amorphous oxide of In and Ga in the atomic ratio 2:1, In atom (bonded to 6 O at 2.06 to 2.30 Å) (the lower in coupling of 2 such), defect-free, melt-quenched sample 7; HSE06 on r2SCAN geometries (remark: such values missed their lab check, which had only other elements; a learned potential made the glass); ¹¹⁵In NQCC (C_Q) -245 MHz
amorphous oxide of In and Ga in the atomic ratio 3:1, In atom (bonded to 6 O; 3.90 Å from the defect) at interstitial H (charge -1; as a hydroxyl; nearest metals In at 2.6 Å, In at 2.6 Å, In at 2.9 Å, In at 3.2 Å and In at 3.5 Å); LAK on r2SCAN geometries (remark: such values missed their lab check, which had only other elements; a learned potential made the glass; metals trap two of the electrons, and in HSE06 such forms are almost never as stable as charge +1); ¹¹⁵In NQCC (C_Q) 216 MHz
amorphous In-Zn oxide (In:Zn = 1:1), In atom (bonded to 5 O; 3.45 Å from the defect) at an O vacancy holding one H (charge +1; as H on metal; the missing O was bonded to 1 In and 2 Zn; nearest metals Zn at 1.8 Å, Zn at 1.9 Å, In at 2.4 Å, In at 3.4 Å and Zn at 3.5 Å); LAK on r2SCAN geometries (remark: such values missed their lab check, which had only other elements; a learned potential made the glass); ¹¹⁵In NQCC (C_Q) -138 MHz
a-InGaZnO (In:Ga:Zn = 2:1:3), In atom (bonded to 5 O; 2.99 Å from the defect) at an O vacancy (charge 0; the missing O was bonded to 2 In and 1 Zn; nearest metals In at 1.7 Å, In at 2.2 Å, Zn at 2.4 Å, In at 3.0 Å and In at 3.1 Å); r2SCAN meta-GGA (remark: such values missed their lab check, which had only other elements; a learned potential made the glass); ¹¹⁵In NQCC (C_Q) 286 MHz; EFG tensor asymmetry 0.33